First-principles data

crystal  case  functional  remark  reaction energy from the separated reactants to the adsorbed products [eV]
amorphous Si3N4 with 4.3 NH2 and 4.3 NH per nm²  reaction HfI4 → HfI3* + I*, 1.16 nm² cell  r²SCAN+rVV10  not checked against measurements; its edge-sharing tetrahedra may be unusually reactive; one patch of a glass that a learned potential made; the slab has a lower form  -2.17